CaFe2BiO6 (R3) was studied in r2SCAN+rVV10 (remark: doubtful: it includes the strain energy of another functional's geometry), where its enthalpy of formation equals -1.9 eV atom⁻¹.
Within optB88-vdW, a neutral Fe-on-Pt antisite (next to 6 Fe, 2 Ni and 4 Pt) in Fe5Pt6Ni (Cmmm) (36-atom cell) is found to have a DOS near EF (about ±0.4 eV) of 0.869 states/eV per atom, a DOS spin polarization near EF of -49.99 %, a total magnetic moment per cell of 56.56 μ_B and a maximum atom-resolved spin moment of 3.052 μ_B.
Within PBEsol, neutral antisite Co on the Ni sublattice in CoNi2Pt9 (P4/mmm) (48-atom cell) is found to have an average outward breathing displacement of the defect's nearest neighbours of -0.004 angstrom and a greatest distance moved by any host atom of 0.011 angstrom.
Mn substituting for Ni (site 2 of 7) in PtNi7Ge5Si3 (Pm) (1 in 14) was studied in r2SCAN, where its DOS near EF (about ±0.4 eV) equals 0.319 states/eV per atom, its DOS spin polarization near EF equals -8.98 %, its total magnetic moment per cell equals 2.287 μ_B and its maximum atom-resolved spin moment equals 2.680 μ_B.
The (001) surface of Y2Pt2In3 (C2/m) (6.8 Å film) was studied in HSE06, where its work function Φ equals 4.1 eV.
Within r2SCAN, a neutral O vacancy (site 2 of 6) in CrIn2MnO6 (P1) (30-atom cell, from the pure elements) is found to have a ΔEf of 4.4 eV.
the (100) Al3GaInP5 surface (Imm2) (7.8 Å film) was studied in HSE06, where its E_surf equals 0.9 J/m^2.
Within SG4, the (001) Rh8Sb2Zr surface (Immm) (12.1 Å film) is found to have a DOS near EF (about ±0.2 eV) of 1.082 states/eV per atom.
Within HSE06, the (11-20) surface of BaGaSnH (P3m1) (9.0 Å film) is found to have an ionization potential of 4.0 eV.
Within rVV10, a 2D slab of Mo4S5Se2Te (Pm) (2 layers) is found to have a directionally averaged hole effective mass (harmonic mean) of 1.427 m0.
F6MgMnRb2 (P4/mmm) was studied in PBEsol+U (remark: not the ground state), where its maximum atom-resolved spin moment equals 4.201 μ_B.
Neutral antisite Sn on the Au sublattice in Au2SnSrZn (I-4m2) (25-atom cell) was studied in HSE06, where its DOS near EF (about ±0.4 eV) equals 0.351 states/eV per atom.
the (110) chromium(III) nitride surface (I4/m) (15.9 Å film) was studied in LDA, where its work function Φ equals 5.1 eV.
Within PBEsol, the (100) surface of Pb6S5Te (C2/m) (10.4 Å film) is found to have an E_surf of 0.5 J/m^2.
Within TM, F6MoNa2 (P-31m) is found to have a DOS near EF (about ±0.4 eV) of 0.461 states/eV per atom, a DOS spin polarization near EF of 100 % and a maximum atom-resolved spin moment of 1.706 μ_B.
In substituting for Sn in BaB2SnO6 (R-3) (1 in 4) was studied in PBEsol, where its total magnetic moment per cell equals 0.999 μ_B and its maximum atom-resolved spin moment equals 0.075 μ_B.
Within r2SCAN, Ge3Ni2PdPtSi (Pm) is found to have an enthalpy of formation of -0.4 eV atom⁻¹.
the (11-20) C2CsPtRb surface (P3m1) (8.2 Å film) was studied in PBEsol, where its calculated minimum direct energy gap equals 0.713 eV.
Within HSE06, Mg2Pb10SSe6Te5 (I4mm) is found to have a ρ_calc of 7.451 g/cm^3, a ⟨dNN⟩ of 2.963 angstrom, a unit cell dimension a of 6.284 angstrom, a lattice constant c of 36.85 angstrom, a nearest-neighbor distance averaged over S atoms of 2.488 angstrom and a nearest-neighbor distance averaged over Te atoms of 2.968 angstrom.
Within HSE06, Ge2Hf2Ti (C2/m) is found to have a mean atomic volume of 18 Å3/atom.
Within HSE12s, a neutral P vacancy in CuPSr (P-6m2) (24-atom cell) is found to have a DOS near EF (about ±0.4 eV) of 0.288 states/eV per atom.
Within HSE12s, a Si substitutional on Zn in zincblende zinc monosulfide (F-43m) (1 in 16) is found to have a calculated energy gap between occupied and unoccupied states of 1.855 eV.
Within BEEF-vdW, AgPt4 (R-3m) is found to have a DOS near EF (about ±0.2 eV) of 1.372 states/eV per atom.
the (100) Hg3Te5Zn2 surface (I-4m2) (8.9 Å film) was studied in rMS-RPBEl (remark: doubtful: it includes the strain energy of another functional's geometry), where its E_surf equals 0.1 J/m^2.
Within LDA, the (0001) Ni3Sn-type Pt3U surface (9.9 Å film) is found to have a DOS near EF (about ±0.2 eV) of 1.900 states/eV per atom, a DOS spin polarization near EF of 75.72 % and a maximum atom-resolved spin moment of 1.519 μ_B.
the (110) lead hafnium oxide surface (C2/m) (3.7 Å film) was studied in HSE06, where its ⟨dNN⟩ equals 2.054 angstrom, its height difference between the highest and lowest nuclei in the film equals 2.801 angstrom and its minimum nearest-neighbour distance equals 1.943 angstrom.
Within PBEsol, Ir3V2Zn (P4/mmm) is found to have a calculated VBM–CBM gap of 0.0 eV.
A Pt substitutional on Fe (next to 12 Ni) in Fe3MnNi8 (F222) (1 in 9) was studied in r2SCAN+rVV10, where its DOS near EF (about ±0.4 eV) equals 0.727 states/eV per atom, its DOS spin polarization near EF equals -59.09 %, its total magnetic moment per cell equals 51.91 μ_B and its maximum atom-resolved spin moment equals 3.591 μ_B.
AlBIn2Sb4 (Amm2) was studied in PBEsol, where its calculated VBM–CBM gap equals 0.0 eV.
the (010) AuInNiSn surface (C2/m) (10.3 Å film) was studied in HSE06, where its work function Φ equals 4.5 eV.
AgCaSi2Zn (I-4m2) was studied in optB86b-vdW, where its DOS near EF (about ±0.4 eV) equals 0.202 states/eV per atom.
Within HISS+SOC, the (100) lead diselenide surface (I4/mcm) (6.4 Å film) is found to have an ionization potential of 5.4 eV.